First-principles data

compound, space group, system, theory, remark, E_form [eV per atom]
C3 N3 Nb4 Ta2, "Pm, #6", 1/1 superlattice, WC, doubtful: it includes the strain energy of another functional's geometry, -0.81
In2GaSe4, -, sheet, r2SCAN+D3(BJ), doubtful: it includes the strain energy of another functional's geometry, -0.55